Simulation summary

Formula, Space group, System, Functional, Remark, net magnetization [μB/atom]
(010)-oriented Rb2TiF5 surface, Immm, film 9.5 angstroms in thickness, DFT (PBEsol), -, 0.12
Ti6TaCo5, Immm, -, DFT (PBEsol), -, 0.14
(111)-oriented beta-cobalt surface, -, film 10.0 angstroms in thickness, DFT-LDA, -, 1.60
(100)-oriented Cs2IrClBr5 surface, I4mm, film 3.7 angstroms in thickness, DFT (r2SCAN), -, 0.11
Nb2MnIr3, P2/m, -, HISS, -, 0.37
VRhAs, Pnma, -, hybrid DFT (HSE06), -, 0.63
Ti4In3, -, "(0001) slab, approximately 12 Å in thickness, {0001}-oriented in the parent hexagonal frame, magnesium in place of the outermost indium", DFT (r2SCAN), doubtful, 0.57
Fe5Co, P2/m, -, DFT (r2SCAN), -, 2.49
Ca3FeO4, Pm-3m, -, EV93, -, 0.50
V2Cr2GaSe8, Imm2, "(110) surface, 10.1 Å film", DFT (r2SCAN), -, 0.69
(010)-oriented Na2AuCoO4 surface, Amm2, film 5.4 angstroms in thickness, DFT (r2SCAN), not the ground state, 0.25
TiVCoAl, F-43m, "(110) surface, 10.5 Å film", DFT (r2SCAN), -, 0.75
NpI3, Cmcm, "sheet, 2 layers", HSE06+D3(BJ), -, 1.00
Ti4IrCo, P4/mmm, -, BLYP, -, 0.03
LaRh2O6, P-31m, -, SOGGA, -, 0.28
HfMnIr2, Fm-3m, -, DFT (PBEsol), -, 1.22